Calculated properties

[HSE06 hybrid DFT] TlMgPuCl6 [P-31c]: calculated direct band gap = 3.60 eV
[r2SCAN+rVV10] Rb3AcBi2Se6 [C2/m]: calculated direct band gap = 2.45 eV, calculated band-gap energy (incl. SOC) = 1.81 eV
[HSE06 hybrid DFT] Nb2SrNaO6F [#119]: calculated direct band gap = 4.19 eV, calculated band-gap energy (incl. SOC) = 3.37 eV
[HSE06 hybrid DFT] C9H9Cl3 [P-1]: calculated direct band gap = 4.99 eV, calculated band-gap energy (incl. SOC) = 4.94 eV
[HSE06 hybrid DFT] Gd2CsF7 [#65]: calculated direct band gap = 8.63 eV
[HSE06 hybrid DFT] PdSc2NpO8 [Cmmm]: calculated direct band gap = 2.34 eV
[HSE06 hybrid DFT] C3H3F3N4 [#14]: calculated direct band gap = 5.42 eV, calculated band-gap energy (incl. SOC) = 5.42 eV
[HSE06 hybrid DFT] LuCrO3 [Pnma]: calculated direct band gap = 4.52 eV
[HSE06 hybrid DFT] VTiLi2O4 [#10]: calculated direct band gap = 1.26 eV
[HSE06 hybrid DFT] Ta2CrZn2O8 [#15]: calculated direct band gap = 2.30 eV, calculated band-gap energy (incl. SOC) = 2.28 eV
[HSE06 hybrid DFT] layered perovskite NiRb2F4: calculated direct band gap = 6.29 eV
[HSE06 hybrid DFT] C14H10CdO6 [P2/c]: calculated direct band gap = 3.95 eV, calculated band-gap energy (incl. SOC) = 3.94 eV
[r2SCAN+rVV10] SnK4Br6 [#167]: calculated direct band gap = 3.63 eV, calculated band-gap energy (incl. SOC) = 3.41 eV
[HSE06 hybrid DFT] CsRb2UF8 [I-4m2]: calculated direct band gap = 3.40 eV
[HSE06 hybrid DFT] CoZnO3 [#2]: calculated direct band gap = 2.45 eV
[r2SCAN+rVV10] Cs3TlNp2Se6 [C2/m]: calculated direct band gap = 0.79 eV, calculated band-gap energy (incl. SOC) = 0.48 eV